{"formula": "LiNb2AgO6", "sg": "R32", "xc": "PET-OMat-S (machine-learned potential)", "lowest zone-centre optic mode frequency (negative when imaginary) [cm⁻¹]": -192.2}
{"formula": "delafossite CuTaN2", "case": "+1.2% biaxial strain in the (0001) plane", "xc": "r2SCAN", "strain along the (0001) plane normal [%]": -0.612}
{"formula": "SnSi3", "sg": "R3m", "xc": "SevenNet-0 (machine-learned potential)", "lowest zone-centre optic mode frequency (negative when imaginary) [cm⁻¹]": 93.22}
{"formula": "Pb3Si3CGe5", "sg": "P3m1", "case": "on the lattice of Sn3Si3CGe5", "xc": "optB88-vdW", "electronic DOS in a window of about ±0.4 eV centered on the Fermi energy [states/eV per atom]": 0.162}